In experiments on Cd2Nb2O7 (Fd-3m), the density is 6.28 g/cm³ (cubic, 298 K). Calculations on pyrochlore Cd2Nb2O7 with r2SCAN yield a density of 6.19 g/cm³ and a cohesive energy of 5.52 eV/atom. With r2SCAN+rVV10, we obtain for AgIn3As2Te2 in P-4m2, #115 a density of 5.80 g/cm³, an energy above competing phases of 10 meV/atom and a cohesive energy of 3.11 eV/atom. With r2SCAN+rVV10, we obtain for K2TiTe3 in C2/m, #12 a density of 4.23 g/cm³, an energy above competing phases of 52 meV/atom and a cohesive energy of 3.40 eV/atom. Calculations on VSbI2 in P-3m1, #164 with r2SCAN+rVV10 yield a density of 5.30 g/cm³, an energy above competing phases of 25 meV/atom and a cohesive energy of 3.27 eV/atom. With r2SCAN, we obtain for Tl4RhRu3O14 in Pmna a density of 9.05 g/cm³, an energy above competing phases of -14 meV/atom, a cohesive energy of 4.31 eV/atom and a states at Fermi level of 0.27 per eV per atom. Calculations on Cu6PdO8 in Immm with r2SCAN yield a density of 6.01 g/cm³, an energy above competing phases of 29 meV/atom, a cohesive energy of 4.03 eV/atom and a states at Fermi level of 0.26 per eV per atom. With r2SCAN, we obtain for Hf2TaC3 in I4/mmm a density of 13.27 g/cm³, an energy above competing phases of 16 meV/atom, a cohesive energy of 8.23 eV/atom and a states at Fermi level of 0.20 per eV per atom. With r2SCAN+rVV10, we obtain for AgIn(CO3)2 in R-3, #148 a density of 4.93 g/cm³, an energy above competing phases of -53 meV/atom and a cohesive energy of 5.25 eV/atom. Calculations on Zn5Se4F2 in I41/amd with r2SCAN+rVV10 yield a density of 5.16 g/cm³, an energy above competing phases of 29 meV/atom and a cohesive energy of 3.20 eV/atom. Calculations on Ca2Zr10Bi2N5 in I-4m2, #119 with r2SCAN yield a density of 6.75 g/cm³, an energy above competing phases of 22 meV/atom, a cohesive energy of 6.00 eV/atom and a states at Fermi level of 0.47 per eV per atom. Calculations on MoTeSe in C2/m, #12 with rev-vdW-DF2 yield a density of 7.11 g/cm³, an energy above competing phases of 20 meV/atom and a states at Fermi level of 0.35 per eV per atom. With r2SCAN, we obtain for HfTa2ZnC2 in P63/mmc, #194 a density of 12.71 g/cm³, an energy above competing phases of 81 meV/atom, a cohesive energy of 7.14 eV/atom and a states at Fermi level of 0.36 per eV per atom. Calculations on NbSb in P4/n with r2SCAN yield a density of 8.28 g/cm³, an energy above competing phases of 85 meV/atom, a cohesive energy of 4.76 eV/atom and a states at Fermi level of 0.52 per eV per atom. With r2SCAN, we obtain for RbZn2GaSe3S in C2/c a density of 4.49 g/cm³, an energy above competing phases of 23 meV/atom and a cohesive energy of 3.14 eV/atom. Calculations on Mn2FeB2 in P4/mbm, #127 with r2SCAN yield a density of 6.96 g/cm³, an energy above competing phases of 37 meV/atom, a cohesive energy of 5.04 eV/atom and a states at Fermi level of 0.52 per eV per atom. With r2SCAN, we obtain for Sc2ZrTi2N5 in R3m, #160 (no spin) a density of 5.39 g/cm³, a cohesive energy of 6.73 eV/atom and a states at Fermi level of 0.321 per eV per atom. Calculations on La3GaO in Pm-3m, #221 with r2SCAN yield a density of 6.64 g/cm³, an energy above competing phases of 7 meV/atom, a cohesive energy of 5.02 eV/atom and a states at Fermi level of 0.54 per eV per atom. With r2SCAN, we obtain for Ca2Y3Ni10Al2 in Imm2, #44 a density of 5.96 g/cm³, an energy above competing phases of 89 meV/atom, a cohesive energy of 4.45 eV/atom and a states at Fermi level of 0.38 per eV per atom. Calculations on CdAl3PbAs5 in P1, #1 with r2SCAN yield a density of 5.08 g/cm³ and a cohesive energy of 3.29 eV/atom. With r2SCAN, we obtain for Ta3Co3GaSiAs in P212121 a density of 12.18 g/cm³, an energy above competing phases of 77 meV/atom, a cohesive energy of 5.83 eV/atom and a states at Fermi level of 0.23 per eV per atom. With r2SCAN+rVV10, we obtain for Sn4Se3S5 in P3m1, #156 a density of 4.97 g/cm³, an energy above competing phases of 10 meV/atom and a cohesive energy of 3.59 eV/atom. Calculations on HfTi12 in P63/m, #176 with r2SCAN yield a density of 5.43 g/cm³, an energy above competing phases of 28 meV/atom, a cohesive energy of 4.78 eV/atom and a states at Fermi level of 0.89 per eV per atom. With r2SCAN, we obtain for Sc15VRu8Pt8 in F-43m a density of 9.65 g/cm³, an energy above competing phases of 43 meV/atom, a cohesive energy of 6.00 eV/atom and a states at Fermi level of 0.21 per eV per atom. With PBEsol, we obtain for Ir2BeSi in P4/mmm, #123 a density of 14.84 g/cm³, an energy above competing phases of 105 meV/atom and a states at Fermi level of 0.29 per eV per atom.